Computed values

compound & symmetry & method & perceptual lightness L* & a* coordinate in CIELAB color space & yellowness (b*) & CIELAB chroma C* \\
\hline
TiNb$_{14}$Sn intermetallic & P4/mmm & r2SCAN & 79 & 5 & 2 & 6 \\
rhodium palladium silicide Rh$_{4}$Pd$_{5}$Si$_{4}$ & I4/m & r2SCAN & 78 & 0.00 & 5 & 5 \\
TaNbGaC & P63mc & r2SCAN & 74 & 1 & -2 & 2 \\
ordered Mg$_{0.2}$Zn$_{0.8}$Pt$_{3}$ & P4/mmm & r2SCAN & 85 & -5 & 3 & 6 \\
La$_{2}$AuAl$_{3}$ intermetallic & Fmmm & r2SCAN & 76 & -1 & 2 & 2 \\
La$_{3}$Zn$_{9}$Al$_{2}$ intermetallic & Immm & r2SCAN & 84 & -2 & -1 & 2 \\
lanthanum copper germanide La$_{3}$Cu$_{4}$Ge$_{4}$ & Immm & r2SCAN & 75 & 0.00 & -2 & 2 \\
V$_{4}$W$_{3}$Rh intermetallic & Pmmm & r2SCAN & 82 & 3 & 4 & 5 \\
HfNb$_{2}$Al$_{2}$ intermetallic & P4/mbm & r2SCAN & 73 & 0.00 & -2 & 2 \\
Ca3Pd2Ga4 & C2/m & r2SCAN & 83 & -2 & 2 & 3 \\
TaPd$_{12}$Ga$_{3}$ intermetallic & P4/mmm & r2SCAN & 84 & -1 & 5 & 5 \\
Ta2Al5Ge5 & Cmcm & r2SCAN & 78 & 0.00 & -2 & 2 \\